Compound; System; Theory; Remark; log10 of the frequency factor for reaction of the adsorbed molecule in s⁻¹ at 250 °C; log10 of the forward rate constant from the adsorbed state (s⁻¹) at 250 °C
a-HfO2 slab with 6.7 surface OH per nm²; "reaction O-H* + Hf(MeCp)2Me2 → O-Hf(MeCp)Me2* + MeCpH (Hf(MeCp)2Me2 = dimethylbis(methylcyclopentadienyl)hafnium) at a full inhibitor layer of acetic acid (bound by AcOH + OH* → C2H3O2* + H2O; 6.7 per nm²), less one molecule per cell,, 1.19 nm² periodic slab, gas held at 10 Pa"; transition-state theory on r2SCAN+rVV10; "not checked against measurements; a higher saddle may lie on the way; a surface atom is drawn up, over an unknown barrier; from a constrained structure, not a true saddle; one patch of a glass that a learned potential made; the true top may be higher; with estimated vibrations"; 11.9; -10.2
Si(110), with one H on each top Si atom; reaction SiH4 → SiH3* + H* (opening one of the surface's Si-Si bonds), 1.25 nm² cell, gas at 10 Pa; transition-state theory on r2SCAN+rVV10; "this method missed its lab check on sticking probabilities; with estimated vibrations"; 11.2; -12.9
bare Ru(0001) slab; "reaction Hf(NO3)4 → Hf(NO3)4* (between the inhibitors) at a full inhibitor layer of acetylacetone (enol) (bound by Hacac → C5H7O2* + ½ H2; 2.5 per nm²), 1.57 nm² periodic slab, gas held at 10 Pa"; transition-state theory on r2SCAN+rVV10; "not checked against measurements; from a constrained structure, not a true saddle; the adsorbed precursor is ionized, so this holds only at about one per cell; the inhibitors move aside, over an unknown barrier; the top may be a constrained point on the way into the layer; with estimated vibrations"; 12.1; 5.3
a-Si2N2O with NH2, OH and NH surface densities of 1.7, 3.4 and 3.4 nm⁻²; reaction N-H* + GeH4 → N-GeH3* + H2, 1.18 nm² periodic slab, gas held at 10 Pa; transition-state theory on r2SCAN+rVV10; "this method missed its lab check on sticking probabilities; its edge-sharing tetrahedra may be unusually reactive; one patch of a glass that a learned potential made; the slab has a lower form; with estimated vibrations"; 10.8; -6.4
W(110)-(2×1)-O (0.5 ML, threefold hollow sites); "reaction BuSH → SBu* + H* (by S-H scission, with the H going to the surface's O; BuSH = butanethiol), 1.13 nm² periodic slab, gas held at 10 Pa"; transition-state theory on r2SCAN+rVV10; "this method missed its lab check on sticking probabilities; with estimated vibrations"; 13.0; 10.1
bare Mo(110) slab; "reaction Hf(NMe2)4 → Hf(NMe2)3* + NMe2* (Hf(NMe2)4 = tetrakis(dimethylamido)hafnium) at a full inhibitor layer of bis(dimethylamino)dimethylsilane (bound by SiMe2(NMe2)2 → SiC6H17N2* + ½ H2; 2.0 per nm²), 1.54 nm² periodic slab, gas held at 10 Pa"; transition-state theory on r2SCAN+rVV10; "not checked against measurements; from a constrained structure, not a true saddle; the inhibitors move aside, over an unknown barrier; with estimated vibrations"; 9.0; -26.9
non-crystalline Si3N4 with 4.3 surface NH2 and 4.3 surface NH per square nanometer; "reaction [C4H7O2]* + Ru(EtCp)2 → EtCp* + [C4H7O2]Ru(EtCp) (Ru(EtCp)2 = bis(ethylcyclopentadienyl)ruthenium) at a full inhibitor layer of butanoic acid (bound by nPrCOOH + NH2* → C4H7O2* + NH3; 4.3 per nm²), 1.16 nm² periodic slab, gas held at 10 Pa"; transition-state theory on r2SCAN+rVV10; "not checked against measurements; from a constrained structure, not a true saddle; its edge-sharing tetrahedra may be unusually reactive; one patch of a glass that a learned potential made; the slab has a lower form; with estimated vibrations"; 12.9; -66.9
a-SiO2 slab with 4.1 surface OH per nm²; "reaction O-H* + RuO4 → O-RuO3(OH)* at a full inhibitor layer of butyl(dimethylamino)dimethylsilane (bound by SiMe2(nBu)(NMe2) + H* → SiC6H15* + C2H7N; 2.1 per nm²), less one molecule per cell,, 1.45 nm² periodic slab, gas held at 10 Pa"; transition-state theory on r2SCAN+rVV10; "not checked against measurements; one patch of a glass that a learned potential made; the slab has a lower form; with estimated vibrations"; 11.2; -1.7
bare Cu(111) slab; "reaction Hf(NMe2)4 → Hf(NMe2)3* + NMe2* (Hf(NMe2)4 = tetrakis(dimethylamido)hafnium) at a full inhibitor layer of butylphosphonic acid (bound by BuPO3H2 → PC4H10O3* + ½ H2; 5.4 per nm²), less one molecule per cell,, 1.48 nm² periodic slab, gas held at 10 Pa"; transition-state theory on r2SCAN+rVV10; "not checked against measurements; a surface atom is drawn up, over an unknown barrier; from a constrained structure, not a true saddle; the inhibitors move aside, over an unknown barrier; the reference layer relaxed to a lower form; with estimated vibrations"; 9.9; -27.2
AlN(0001) with 0.75 ML NH2 + 0.25 ML NH3 on the surface Al atoms; reaction N-H* + Hf(MeCp)2Me2 → N-Hf(MeCp)Me2* + MeCpH (Hf(MeCp)2Me2 = dimethylbis(methylcyclopentadienyl)hafnium), 1.00 nm² periodic slab, gas held at 10 Pa; transition-state theory on r2SCAN+rVV10; "this method missed its lab check on sticking probabilities; a higher saddle may lie on the way; a lower path may exist; crowded by its periodic images; the polar slab has an unscreened field; with estimated vibrations"; 11.5; -13.0
native oxide of molybdenum, modeled as amorphous MoO3 with 4.1 OH per nm²; "reaction Hacac → acac* + H* (by O-H scission; Hacac = acetylacetone (enol)), 1.46 nm² periodic slab, gas held at 10 Pa"; transition-state theory on r2SCAN+rVV10; "this method missed its lab check on sticking probabilities; a structure isn't fully relaxed; one patch of a glass that a learned potential made; with estimated vibrations"; 12.9; 8.3
a-TiO2 slab with 4.1 surface OH per nm²; reaction Hf(NO3)4 → Hf(NO3)3* + NO3*, 1.46 nm² periodic slab, gas held at 10 Pa; transition-state theory on r2SCAN+rVV10; "this method missed its lab check on sticking probabilities; a lower path may exist; one patch of a glass that a learned potential made"; 12.7; 5.5
amorphous Al2O3 with 7.2 OH per nm²; "reaction O-H* + MoCp2H2 → O-MoH2(C5H5)* + CpH (MoCp2H2 = bis(cyclopentadienyl)dihydridomolybdenum) at a full inhibitor layer of acetic acid (bound by AcOH + OH* → C2H3O2* + H2O; 5.4 per nm²), less one molecule per cell,, 1.11 nm² cell, gas at 10 Pa"; transition-state theory on r2SCAN+rVV10; "not checked against measurements; a higher saddle may lie on the way; an unconfirmed saddle; one patch of a glass that a learned potential made; the reference layer relaxed to a lower form; the slab has a lower form; with estimated vibrations"; 12.3; -24.6
bare TiN(100); "reaction [C5H7O2]* + RuCp2 → C5H5* + [C5H7O2]Ru(C5H5)* (RuCp2 = bis(cyclopentadienyl)ruthenium) at a full inhibitor layer of acetylacetone (enol) (bound by Hacac → C5H7O2* + ½ H2; 3.4 per nm²), 1.78 nm² cell, gas at 10 Pa"; transition-state theory on r2SCAN+rVV10; "not checked against measurements; from a constrained structure, not a true saddle; with estimated vibrations"; 12.8; -44.5
Cu2O(100) with 5.6 bridging OH per nm² (a model of copper's native oxide); "reaction [C6H6N]* + Ru(EtCp)2 → EtCp* + [C6H6N]Ru(EtCp) (Ru(EtCp)2 = bis(ethylcyclopentadienyl)ruthenium) at a full inhibitor layer of aniline (bound by aniline + OH* → C6H6N* + H2O; 4.2 per nm²), less one molecule per cell,, 1.43 nm² cell, gas at 10 Pa"; transition-state theory on r2SCAN+rVV10; "not checked against measurements; a surface atom is drawn up, over an unknown barrier; from a constrained structure, not a true saddle; with estimated vibrations"; 12.5; -33.2
m-ZrO2(-111) hydroxylated with 4.5 bridging OH nm⁻²; "reaction [C6H5N]H* + HfCl4 → [C6H5N]HfCl3* + HCl at a full inhibitor layer of aniline (bound by aniline + OH* → C6H6N* + H2O; 2.3 per nm²), less one molecule per cell,, 1.33 nm² periodic slab, gas held at 10 Pa"; transition-state theory on r2SCAN+rVV10; "not checked against measurements; a higher saddle may lie on the way; from a constrained structure, not a true saddle; with estimated vibrations"; 13.1; -1.8
amorphous WO3 with an OH density of 4.1 nm⁻², as a model of native W oxide; "reaction [C4H9O3P]H* + Ru(EtCp)2 → [C4H9O3P]Ru(EtCp)* + EtCpH (Ru(EtCp)2 = bis(ethylcyclopentadienyl)ruthenium) at a full inhibitor layer of butylphosphonic acid (bound by BuPO3H2 + OH* → PC4H10O3* + H2O; 1.4 per nm²), 1.46 nm² periodic slab, gas held at 10 Pa"; transition-state theory on r2SCAN+rVV10; "not checked against measurements; its electronic state is in doubt; may be too low, as electrons probably enter the slab's coarsely sampled conduction band; one patch of a glass that a learned potential made; with estimated vibrations"; 13.5; -11.1
bare C54-TiSi2(001); "reaction SiMe3(NMe2) → SiMe3* + NMe2* (with further changes of bonds; SiMe3(NMe2) = (dimethylamino)trimethylsilane), 1.57 nm² cell, gas at 10 Pa"; transition-state theory on r2SCAN+rVV10; "this method missed its lab check on sticking probabilities; includes a rearrangement of the surface; the slab has a lower form"; 11.9; 1.5
Ru(0001) surface covered by disordered RuO2 with 3.8 OH/nm² (Ru native-oxide model); "reaction [C2H3O2]* + Ru(tmm)(CO)3 → [C2H3O2]Ru(tmm)(CO)2* + CO (Ru(tmm)(CO)3 = tricarbonyl(trimethylenemethane)ruthenium) at a full inhibitor layer of acetic acid (bound by AcOH + OH* → C2H3O2* + H2O; 3.8 per nm²), less one molecule per cell,, 1.57 nm² periodic slab, gas held at 10 Pa"; transition-state theory on r2SCAN+rVV10; "not checked against measurements; an unconfirmed saddle; one patch of a glass that a learned potential made; the reference layer relaxed to a lower form; with estimated vibrations"; 12.4; -8.4